{"compound": "Hf2TiSnS8", "space_group": "C2/m", "system": "sheet, 1 layer", "method": "r²SCAN", "electron effective mass [electron masses]": 0.43}
{"compound": "Co3Pt2Al", "system": "film, in (110) orientation,, t_film ≈ 8 Å, surface ∥ parent {110}_tet, Cu replacing the outermost Al", "method": "HSE", "work function [eV]": 4.79}